HSE06+D3 run on B₂ClBr₅ (Pm), pressurized to 4 GPa finished: calculated band gap = 4.47 eV
r2SCAN-L run on Nb₃Pt₄ (I4/mmm) finished: calculated band gap = 0.00 eV
HSE06 run on B4AlP3As2 (R3m) finished: calculated band gap = 0.80 eV
DD-r2SCANH run on Na3LaAc2Te6 (C2/m) finished: calculated band gap = 2.74 eV
PBEsol run on PNO (I212121), -1.6% uniaxial strain along [100] finished: calculated band gap = 5.04 eV
HSE06 run on KAgO2 (C2/c), +1.5% biaxial strain in the (001) plane, other dimensions held finished: calculated band gap = 2.87 eV
r2SCAN run on FrCsPtH2 (Cmcm) finished: calculated band gap = 1.69 eV
RS-DDH run on Y₂Sc₂GaN₅ (Immm) finished: calculated band gap = 1.32 eV
N12-SX run on KRbNaBiF₆ (F4̄3m), lattice parameters set to KRbNaInF₆ values finished: calculated band gap = 6.60 eV
HSE06 run on KNa₂PO₄ (I4̄2m), lattice parameters set to KNa₂AsO₄ values finished: calculated band gap = 5.59 eV
HSE06 run on SrCo2B2N (I4/mmm), at 5 GPa finished: calculated band gap = 0.00 eV
HSE06 run on CdZn₃SeTe₃ (Amm2), biaxial ε_∥ = -0.5%, (010) plane finished: calculated band gap = 1.84 eV
HISS run on InSb (P4/nmm), on the lattice of InBi finished: calculated band gap = 0.00 eV; vs experimental value: unstrained InSb (F-43m): band gap 0.17 eV (298 K)
HSE06 run on Rb₂SrCdCl₆ (Fm3̄m) finished: calculated band gap = 5.62 eV
LDA (VWN) run on Cd₃PbS₃Te (P3m1) finished: calculated band gap = 0.31 eV
r2SCAN+SOC run on In5GaS8 (I-4) finished: calculated band gap = 0.00 eV
GW (G0W0@HSE06) run on BaSiP2O8 (C2/m), at 1.5 GPa finished: calculated band gap = 8.73 eV
AK13 run on NaO₂Cl (C2/c), under uniaxial strain of +1% in the [001] direction finished: calculated band gap = 3.56 eV
GW (G0W0@r2SCAN) run on HfSSe (P3m1), under biaxial strain of -4.5% in the (0001) plane, other dimensions fixed finished: calculated band gap = 0.77 eV
r2SCAN+rVV10 run on Fe8Co2GaSn (I4/mmm) finished: calculated band gap = 0.00 eV
PBEsol run on Zr₂BiSb (R3m), uniaxial strain ∥ [0001]: -2.25%, transverse dimensions constant finished: calculated band gap = 0.00 eV
PBEsol run on Ta₄SiC₂As (P6̄m2) finished: calculated band gap = 0.00 eV
LAK run on CoNi₃Cu₂ (P3m1) finished: calculated band gap = 0.00 eV
optB88-vdW run on Cd2Hg3S3Se2 (Imm2), -2.4% biaxial strain in the (001) plane finished: calculated band gap = 0.00 eV